Computed values

DFT-PBEsol run on Ge6S3SeTe2 (space group P1, triclinic), neutral selenium-on-tellurium antisite (SeTe) (site 1 of 2), cell size N_atoms = 24 finished: mean radial shift ⟨Δr⟩ of the defect's first neighbours (negative if inward) = -0.074 Å, maximum atomic displacement in the host lattice = 0.165 Å
DFT-r2SCAN run on RhPt4Al5 (space group P4/m) finished: near-Fermi-level density of states (DOS, window half-width ≈ 0.2 eV) = 0.322 states/eV per atom